Simulation summary

Crystal; Space group; Functional; Remark; Result
ZrNiSi; Pnma; HSE06 with spin–orbit coupling; -; "S_undoped(300 K) with DOS scattering -16 μV K⁻¹; S_undoped(600 K) with DOS scattering -12 μV K⁻¹; S_undoped(900 K) with DOS scattering -11 μV K⁻¹"
chalcopyrite CdSnAs2; -; r2SCAN with spin–orbit coupling; The undoped crystal's own electrons and holes change the coefficient by 10 μV/K or more up to 10¹⁹ per cm³ at 300 K, up to 10¹⁹ at 600 K and up to 10²⁰ at 900 K, and the second set's often at heavier doping and lower temperature too. Those values, of which some even have their sign reversed, hang on the gap, and on giving electrons and holes the same relaxation time. r2SCAN usually makes a gap too narrow. HSE06 gives these bands a gap of 0.25 eV; "S_undoped(300 K) with DOS scattering -63 μV K⁻¹; S_undoped(600 K) with DOS scattering -41 μV K⁻¹; S_undoped(900 K) with DOS scattering -31 μV K⁻¹"
Li3RhH4; Cmcm; HSE06 with spin–orbit coupling; -; "S_undoped(600 K) with DOS scattering -726 μV K⁻¹; S_undoped(900 K) with DOS scattering -434 μV K⁻¹"
6H-ZnSe; -; r2SCAN with spin–orbit coupling; -; S_undoped(900 K) with DOS scattering -983 μV K⁻¹
BaLaAuTe2Se; Cmcm; HSE06 with spin–orbit coupling; -; "S_undoped(600 K) with DOS scattering 176 μV K⁻¹; S_undoped(900 K) with DOS scattering 64 μV K⁻¹"
LaBiS3; P2_1/m; r2SCAN with spin–orbit coupling; The undoped crystal's own electrons and holes change the coefficient by 10 μV/K or more up to 10¹⁸ per cm³ at 900 K, and the second set's often at heavier doping and lower temperature too. Those values hang on the gap, and on giving electrons and holes the same relaxation time. r2SCAN usually makes a gap too narrow. HSE06 gives these bands a gap of 1.32 eV; "S_undoped(600 K) with DOS scattering -754 μV K⁻¹; S_undoped(900 K) with DOS scattering -472 μV K⁻¹"
Ta4Ir5Sb5; I-4; r2SCAN with spin–orbit coupling; The undoped crystal's own electrons and holes change the coefficient by 10 μV/K or more up to 10¹⁸ per cm³ at 900 K, and the second set's often at heavier doping and lower temperature too. Those values hang on the gap, and on giving electrons and holes the same relaxation time. HSE06 gives these bands a gap of 1.53 eV; "S_undoped(600 K) with DOS scattering -778 μV K⁻¹; S_undoped(900 K) with DOS scattering -536 μV K⁻¹"
Sr3As2; Pnma; r2SCAN with spin–orbit coupling; The undoped crystal's own electrons and holes change the coefficient by 10 μV/K or more up to 10¹⁸ per cm³ at 900 K, and the second set's often at heavier doping and lower temperature too. Those values hang on the gap, and on giving electrons and holes the same relaxation time. r2SCAN usually makes a gap too narrow. HSE06 gives these bands a gap of 1.38 eV; "S_undoped(600 K) with DOS scattering -896 μV K⁻¹; S_undoped(900 K) with DOS scattering -550 μV K⁻¹"
half-Heusler HfIrSb; -; HSE06 with spin–orbit coupling; -; S_undoped(900 K) with DOS scattering -632 μV K⁻¹
SbSiTe3; R-3; HSE06 with spin–orbit coupling; -; "S_undoped(600 K) with DOS scattering -540 μV K⁻¹; S_undoped(900 K) with DOS scattering -342 μV K⁻¹"
DyRh3C; Pm-3m; r2SCAN with spin–orbit coupling; The undoped crystal's own electrons and holes change the coefficient by 10 μV/K or more up to 10²⁰ per cm³ at 300 K, up to 10²⁰ at 600 K and up to 10²¹ at 900 K, and the second set's often at heavier doping and lower temperature too. Those values, of which some even have their sign reversed, hang on the overlap, and on giving electrons and holes the same relaxation time. r2SCAN can close a real gap. In the DFT code and without spin-orbit coupling, HSE06 gives these bands no gap; "S_undoped(300 K) with DOS scattering 10 μV K⁻¹; S_undoped(600 K) with DOS scattering 29 μV K⁻¹; S_undoped(900 K) with DOS scattering 26 μV K⁻¹"
SrAgScTe3; P2_1/m; HSE06 with spin–orbit coupling; -; "S_undoped(600 K) with DOS scattering 74 μV K⁻¹; S_undoped(900 K) with DOS scattering -48 μV K⁻¹"